{"formula": "adsorbed TiBr4 on the clean (001) surface of C54-TiSi2", "case": "coverage 0.64 per nm², intact", "xc": "rev-vdW-DF2", "remark": "partly dissociated, with a bond stretched by over 18%; the thin slab distorts; the surface is metastable, as it has a lower form", "d_min(Ti_ads-Si_surf) [Å]": 2.48}